Calculated properties

- atomic Mo adsorbed on Si-terminated tetragonal MoSi2(112) precovered with 12.1 O per nm², 1.24 nm² cell: rev-vdW-DF2 (remark: the surface itself rearranges; the layer rearranges into a higher form than its reference, and a lower one may exist; an adsorbed atom has sunk below the surface; the layer has a lower arrangement that the search missed; may include a further rebuilding of the surface) shortest Mo-Si distance (adsorbate Mo, surface Si) 2.39 Å, shortest bond from adsorbate Mo to surface Mo 2.44 Å